First-principles data

- InP(110)–TiIr3 interface: r2SCAN with HSE06 band edges (remark: this method failed its lab check) n-type SBH 0.49 eV, p-type SBH 0.85 eV
- KNbO3–BaxPb1−xSnO3 (x = 0.5) heterointerface (substrate: PrScO3(001)): a dielectric-dependent hybrid+SOC VBO (KNbO3 − Ba0.5Pb0.5SnO3) 0.088 eV, computed band gap of KNbO3 2.821 eV, computed band gap of Ba0.5Pb0.5SnO3 3.124 eV
- I-42d AgInS2(110) on I-42d AgInSe2(110), fit 2: HSE06 hybrid DFT (remark: not checked against measurements) VBO (AgInS2 − AgInSe2) -0.37 eV, CBO (AgInS2 − AgInSe2) 0.19 eV
- c-BN(001)–TaNi2 interface: r2SCAN with HSE06 band edges (remark: this method failed its lab check) n-type SBH 3.11 eV, p-type SBH 2.68 eV